DFT results

At the r2SCAN meta-GGA level, a neutral oxygen vacancy defect in ordered Rb₀.₅K₀.₅WO₃ [Fm-3m, no. 225] (under oxygen-rich conditions) shows a formation enthalpy of 6.35 eV.

According to r2SCAN meta-GGA, NaSc₆Hf₂N₉ [R3m, no. 160] has a magnetic moment per atom of 0.00 μB per atom.